Compound	Case	Method	Remark	NQCC C_Q for ¹⁷O [MHz]
amorphous InGaZnO4 (cooled at 270 K/ps)	O atom (bonded to 1 In, 1 Ga and 1 Zn; 2.79 Å from the defect) at interstitial H (charge -1; as H on metal; nearest metals Zn at 1.7 Å, In at 1.8 Å, Ga at 2.5 Å, Zn at 3.3 Å and Zn at 3.3 Å)	HSE06 on r²SCAN geometries	such values missed their lab check; a learned potential made the glass; usually not the lowest form at this charge	3.76
amorphous phase of In-Ga-Zn-O with 1:3:6 cation stoichiometry	O atom (bonded to 1 Ga and 2 Zn; 2.69 Å from the defect) at an O vacancy holding one H (charge +1; as H on metal; the missing O was bonded to 1 Ga and 2 Zn; nearest metals Ga at 1.8 Å, Zn at 1.9 Å, Zn at 2.3 Å, Zn at 2.6 Å and Ga at 3.3 Å)	HSE06 on r²SCAN geometries	such values missed their lab check; a learned potential made the glass	3.99